Crystal; Symmetry; Method; Computed widest gap near the Fermi level [eV]; Computed gap between filled and empty levels [eV]
Cu2HgSiS2Se2; C2; HISS; 1.645; 1.645